DFT results

## ZrReS3Te in P3m1
GGA-PBE results
electronic density of states near the Fermi level (within about 0.2 eV): 0.846 states/eV per atom